Within r2SCAN, the (110) surface of SrV2O6 (strontium metavanadate) (space group #12) (10.0 Å film) (remark: doubtful: the cells may differ in a second way, such as a distortion that only some of them made, so their differences needn't come from the stated change) is found to have an electron affinity χ of 3.77 eV.